Crystal & Symmetry & System & Theory & Remark & Result \\
\hline
CsCl-type FeSi & - & Os atom occupying a Fe lattice site, 3.12% Os-doped & DFT (PBEsol) & doubtful & electronic DOS in a window of about ±0.4 eV centered on the Fermi energy 0.466 states/eV per atom \\
Nb$_{2}$TiN$_{3}$ & P$\bar{6}$m2 & neutral vacancy on the Nb sublattice (site 3 of 3), supercell of 48 atoms & OFR2 & - & electronic DOS in a window of about ±0.4 eV centered on the Fermi energy 0.366 states/eV per atom \\
Ag$_{2}$Mg$_{4}$Ca & P4$_{2}$/mnm & - & r²SCAN-L & - & electronic DOS in a window of about ±0.4 eV centered on the Fermi energy 0.422 states/eV per atom \\
Ga$_{3}$AgBa$_{2}$ & Fmmm & Rb atom occupying a Ba lattice site (next to 2 Ag and 10 Ga), 1/8 substitution & HSE06 hybrid DFT & - & electronic DOS in a window of about ±0.4 eV centered on the Fermi energy 0.550 states/eV per atom \\
YCa$_{6}$Se$_{8}$ & Fm$\bar{3}$m & neutral H interstitial, supercell of 30 atoms & MS1 & - & electronic DOS in a window of about ±0.4 eV centered on the Fermi energy 0.300 states/eV per atom \\
AlPd$_{2}$Pt & Fmmm & - & r2SCAN meta-GGA & - & electronic DOS in a window of about ±0.4 eV centered on the Fermi energy 0.545 states/eV per atom \\
cubic antiperovskite ZnFe$_{3}$C & - & Ga atom occupying a Zn lattice site, 1/8 substitution & HSE06 hybrid DFT & doubtful: the cells may differ in a second way, such as a distortion that only some of them made, so their differences needn't come from the stated change & electronic DOS in a window of about ±0.4 eV centered on the Fermi energy 0.298 states/eV per atom; spin polarization near the Fermi level -38.76 %; cell spin magnetic moment 67.7 Bohr magnetons; highest spin moment of any atom 3.108 Bohr magnetons \\
Nb$_{4}$Hf$_{2}$C$_{3}$ & C2/m & - & mBEEF & - & electronic DOS in a window of about ±0.4 eV centered on the Fermi energy 0.428 states/eV per atom; ΔH$_{mix}$ relative to Nb$_{2}$C (P$\bar{3}$m1) and Hf$_{2}$C (P$\bar{3}$m1) -4.329 meV per atom \\